[MACE-MPA-0 (machine-learned potential)] CoFe4Ni2Pd (space group P4/mmm, no. 123) (remark: doubtful: it relaxed to a cell whose proportions differ from the given one's by over 8%): C11 = 303.6 GPa, C12 = 59.61 GPa, C13 = 162.8 GPa, C33 = 188.6 GPa, C44 = 111.1 GPa
[GFN1-xTB (tight binding)] face-centered cubic Pt: C11 = 198.7 GPa, C12 = 187.7 GPa, C44 = -14.58 GPa; vs measured: C11 = 347 GPa (fcc), C12 = 254 GPa (fcc), C44 = 77 GPa (fcc)
[MACE-MPA-0 (machine-learned potential)] Mo2Ni (space group Fm-3m) (remark: doubtful: the cell is unstable against strain in DFT): C11 = 212.8 GPa, C12 = 206.2 GPa, C44 = -32.11 GPa
[SevenNet-0 (machine-learned potential)] O2SnZn (space group P3m1, no. 156): C11 = 81.06 GPa, C12 = 34.28 GPa, C13 = 0.84 GPa, C33 = 40.06 GPa, C44 = -27.05 GPa
[DFT-PBEsol] AgPd2Ti (space group Fm-3m, no. 225) (remark: doubtful: the cell is unstable against strain in DFT): C11 = 119.8 GPa, C12 = 197.3 GPa, C44 = 73.77 GPa
[PET-MAD-S 1.6 (machine-learned potential)] KAl2Ga (space group F-43m): C11 = 53.55 GPa, C12 = 27.45 GPa, C44 = -27.73 GPa
[MACE-MPA-0 (machine-learned potential)] Cu3InO2 (space group R-3m, no. 166) (remark: doubtful: it relaxed to a cell whose proportions differ from the given one's by over 8%): C11 = 59.46 GPa, C12 = 50.16 GPa, C13 = 29.75 GPa, C33 = 43.28 GPa, C44 = -4.95 GPa
[DFT-PBEsol] AlLaP2 (space group P3m1, no. 156) (remark: doubtful: the cell is unstable against strain in DFT): C11 = 70.33 GPa, C12 = 34.45 GPa, C13 = 45.21 GPa, C33 = 105.7 GPa, C44 = -18.64 GPa
[DFT-PBE] AlNbO4 (space group P-4m2) (remark: doubtful: the cell is unstable against strain in DFT): C11 = 355.1 GPa, C12 = 253.9 GPa, C13 = 64.29 GPa, C33 = 250.7 GPa, C44 = -1367 GPa
[EAM (force field)] AgAl2Cu5 (space group R-3m, no. 166): C11 = 170.5 GPa, C12 = 93.99 GPa, C13 = 71.18 GPa, C33 = 181.7 GPa, C44 = 15.27 GPa
[rev-vdW-DF2] GeO2Zn (space group P4mm, no. 99) (remark: doubtful: the cell is unstable against strain in DFT): C11 = 69.98 GPa, C12 = 92.02 GPa, C13 = 11.01 GPa, C33 = 17.23 GPa, C44 = -8.65 GPa
[MACE-MPA-0+D3(BJ) (machine-learned potential)] Al2MgO6Si (space group P-6m2, no. 187) (remark: doubtful: the cell is unstable against strain in DFT): C11 = 180.2 GPa, C12 = 332.6 GPa, C13 = 79.58 GPa, C33 = 145.4 GPa, C44 = 80.62 GPa
[PET-MAD-S 1.6 (machine-learned potential)] LiAgH2 (space group R-3m): C11 = 87.99 GPa, C12 = 55.93 GPa, C13 = 31.61 GPa, C33 = 87.07 GPa, C44 = -0.57 GPa
[DFT-PBE] rock-salt VH (space group Fm-3m) (remark: doubtful: the cell is unstable against strain in DFT): C11 = 171.9 GPa, C12 = 212.5 GPa, C44 = -35.22 GPa
[DFT (LDA)] PtNiSi (space group F-43m) (remark: doubtful: the cell is unstable against strain in DFT): C11 = 217.7 GPa, C12 = 201.0 GPa, C44 = -25.65 GPa
[DFT-PBEsol] IRb (space group P63/mmc, no. 194), P = 1 GPa, initial structure: wurtzite: C11 = 16.12 GPa, C12 = 18.25 GPa, C13 = 3.37 GPa, C33 = 37.16 GPa, C44 = 1.73 GPa